hybrid DFT (HSE06) gives a rocksalt ScAs(001) slab [No. 225] (8.1 Å thick) a work function of 4.05 eV.

DFT (r2SCAN) predicts that a TiNbPdZn(110) slab [No. 99] (7.9 Å thick) has a work function of 4.14 eV.

DFT (r2SCAN) gives a CoNi$_{3}$Cu$_{3}$(11$\bar{2}$0) slab [No. 160] (6.2 Å thick) a work function of 4.38 eV.

mBEEF predicts that the (010) surface of Ta2NbP [Cmcm] (14.4 Å film) has a work function of 4.39 eV.

MS0 gives a (100)-cut slab of CrP$_{2}$ (slab thickness of about 7 Å) a work function of 4.59 eV.

DFT (r2SCAN) gives a Ba$_{4}$TeI$_{4}$(010) slab [No. 12] (4.9 Å thick) a work function of 2.06 eV.

r2SCAN+rVV10 gives a Rh$_{3}$NiGa$_{2}$(11$\bar{2}$0) slab [No. 164] (4.2 Å thick) a work function of 4.90 eV.

GAM gives a (0001)-cut slab of V$_{3}$Ru$_{2}$Fe$_{2}$ (ca. 12 Å thick, in the ordered crystal's own setting) (remark: doubtful) a work function of 4.09 eV.